## Cl at the Σ17 (410)[001] symmetric tilt grain boundary in fcc Cu, boundary loaded with 1.26 solute atoms per nm²
r2SCAN results
remark: this method missed its lab check
E_seg at the most stable site (reference: most stable site in bulk Cu, negative = bound): -1.29 eV